{"compound": "CaLiO6TaTi", "space_group": "P2_1, No. 4", "method": "r2SCAN with the gap of HSE06, with independent particles", "extinction coefficient κ of the film at a wavelength of 365 nm": 0.00, "index of refraction of the film at 365 nm": 2.28}
{"compound": "wolframite-type scandium orthoniobate", "method": "r2SCAN with the gap of HSE06, with independent particles", "extinction coefficient κ of the film at a wavelength of 365 nm": 0.00, "index of refraction of the film at 365 nm": 2.33}
{"compound": "Pb3SSe2", "space_group": "P-3m1, No. 164", "method": "r2SCAN+rVV10 with the gap of HSE06, with independent particles", "extinction coefficient κ of the film at a wavelength of 365 nm": 4.32, "index of refraction of the film at 365 nm": 3.70}
{"compound": "MnOs3", "space_group": "P6_3/mmc, No. 194", "method": "r2SCAN, with independent particles", "extinction coefficient κ of the film at a wavelength of 365 nm": 4.63, "index of refraction of the film at 365 nm": 3.58}
{"compound": "AsGe5HgSbSi2", "space_group": "P3m1, No. 156", "method": "r2SCAN with the gap of HSE06, with independent particles", "extinction coefficient κ of the film at a wavelength of 365 nm": 2.10, "index of refraction of the film at 365 nm": 4.14}
{"compound": "3R-tantalum disulphide", "method": "r2SCAN, with independent particles", "extinction coefficient κ of the film at a wavelength of 365 nm": 0.87, "index of refraction of the film at 365 nm": 3.44}
{"compound": "GaNbSi", "space_group": "Fdd2, No. 43", "method": "r2SCAN+D4, with independent particles", "extinction coefficient κ of the film at a wavelength of 365 nm": 1.90, "index of refraction of the film at 365 nm": 3.55}
{"compound": "orthorhombic ruthenium ditelluride", "method": "r2SCAN with the gap of HSE06, with independent particles", "extinction coefficient κ of the film at a wavelength of 365 nm": 2.66, "index of refraction of the film at 365 nm": 4.36}
{"compound": "AlOs2Ti", "space_group": "Fm-3m, No. 225", "method": "r2SCAN, with independent particles", "extinction coefficient κ of the film at a wavelength of 365 nm": 3.45, "index of refraction of the film at 365 nm": 4.34}
{"compound": "Bi4Cd2Li3Mg2Na", "space_group": "P-42m, No. 111", "method": "r2SCAN+rVV10 with the gap of HSE06, with independent particles", "extinction coefficient κ of the film at a wavelength of 365 nm": 2.44, "index of refraction of the film at 365 nm": 3.85}
{"compound": "AuSi2", "space_group": "Pbca, No. 61", "method": "r2SCAN, with independent particles", "extinction coefficient κ of the film at a wavelength of 365 nm": 3.88, "index of refraction of the film at 365 nm": 2.97}